First-principles data

MgAl<sub>2</sub>S<sub>4</sub>/antimonene bilayer by r²SCAN+rVV10 with HSE06 band edges -> conduction band offset (MgAl<sub>2</sub>S<sub>4</sub> relative to antimonene) 0.429 eV
HfN (100) contact to AlInN<sub>2</sub> (010) [wurtzite (10-10)] by r²SCAN+rVV10 with HSE06 band edges (remark: this method failed a lab check: a barrier's change between two metals on one substrate) -> barrier height Φ<sub>Bn</sub> 0.45 eV, barrier height Φ<sub>Bp</sub> 2.07 eV
CoSi<sub>2</sub> contact to Si (110), with Au segregated at the interface by r²SCAN with HSE06 band edges (remark: this method failed its lab check) -> barrier height Φ<sub>Bn</sub> 0.56 eV, barrier height Φ<sub>Bp</sub> 0.56 eV
I4/mcm Mo2B(211) on C2/m Nb6C5(11-1) by r²SCAN+rVV10 -> work of separation per unit area 4.35 J/m2, minimum interfacial distance 1.58 Å, contact potential difference (CPD) 0.36 eV
AlInP<sub>2</sub> (100) [zincblende (110)] on a GaP (110) substrate by r²SCAN+rVV10 -> work of separation per unit interface area 2.18 J/m2, minimum distance across the interface 2.34 Å, dipole at the interface -0.01 eV
LaPb<sub>3</sub> (100) on a Nb<sub>2</sub>Se (001) substrate by r²SCAN+rVV10 -> work of separation per unit area 1.27 J/m2, minimum interfacial distance 2.88 Å, contact potential difference (CPD) -0.31 eV
Pnma Sr2Si(100) on I41/amd ThSiO4(110) by r²SCAN+rVV10 -> work of separation per unit area 0.89 J/m2, minimum interfacial distance 2.39 Å, interfacial dipole energy -0.97 eV
Na<sub>3</sub>As (10-10)/Ca<sub>2</sub>V<sub>2</sub>O<sub>7</sub> (001) stack by r²SCAN+rVV10 with HSE06 band edges -> valence band offset (Na<sub>3</sub>As relative to Ca<sub>2</sub>V<sub>2</sub>O<sub>7</sub>) 3.59 eV, conduction band offset (Na<sub>3</sub>As relative to Ca<sub>2</sub>V<sub>2</sub>O<sub>7</sub>) -0.20 eV